Computed values

With r2SCAN+rVV10, we obtain for the band of the O-H stretch of hydrogen-bonded OH bonded to Si (one mode per cell) at the reacting site after the step O-HfCl3* + H2O2 → O-HfCl2(OOH)* + HCl (earlier: HfCl4 binds at O-H and loses Cl as HCl) on hydroxylated α-cristobalite SiO₂(101) (single silanols, 4.9 OH/nm²) (simulation cell of 1.6 nm²) (remark: not checked against measurements; the product may have lower forms) an IR intensity per cell from the dynamic dipole normal to the surface of 210 km/mol.